Calculated properties

gaseous Sn(NEtMe)2, name: bis(ethylmethylamido)tin by G0W0@ωB97X-D3(BJ)//ωB97X-D3(BJ) (remark: not checked against measurements) → binding energy of occupied level 14, counted from the highest, with levels of like energy grouped 19.1 eV, binding energy of occupied level 15, counted from the highest, with levels of like energy grouped 21.5 eV, binding energy of occupied level 16, counted from the highest, with levels of like energy grouped 23.6 eV, binding energy of occupied level 17, counted from the highest, with levels of like energy grouped 27.0 eV
gaseous Te(tBu)2, name: bis(tert-butyl)tellurium by G0W0@ωB97X-D3(BJ)//ωB97X-D3(BJ) (remark: not checked against measurements) → binding energy of occupied level 14, counted from the highest, with levels of like energy grouped 18.1 eV, binding energy of occupied level 15, counted from the highest, with levels of like energy grouped 19.7 eV, binding energy of occupied level 16, counted from the highest, with levels of like energy grouped 22.3 eV, binding energy of occupied level 17, counted from the highest, with levels of like energy grouped 25.4 eV